Calculations on F in an interstitial position (F(i)) in monoclinic HfO2 [P21/c, monoclinic] (total magnetic moment 1 μB for q = 0 and 0 μB for q = -1, metastable configuration at q = 0) with r2SCAN meta-GGA (remark: such energies were too low in their lab check) yield a vertical photoluminescence energy for electron capture at charge 0 of 2.51 eV.